Computed values

Q: What does PBEsol on HSE06 geometries give for the (Li_Zn–N_O) defect complex in Ga1 In1 O4 Zn1 (P2/m) (Ga and Zn ordered in rows, charge -1, spin 1/2, on the O site with 2 Ga and 2 Zn at a mean 2.03 Å, about Cs symmetry)?
A: The combined contribution of all gallium atoms to the net spin magnetisation is -0.01 electrons, the combined contribution of all indium atoms to the net spin magnetisation is 0.00 electrons, the combined contribution of all lithium atoms to the net spin magnetisation is 0.01 electrons, the combined contribution of all nitrogen atoms to the net spin magnetisation is 0.80 electrons, the combined contribution of all oxygen atoms to the net spin magnetisation is 0.19 electrons and the combined contribution of all zinc atoms to the net spin magnetisation is 0.01 electrons.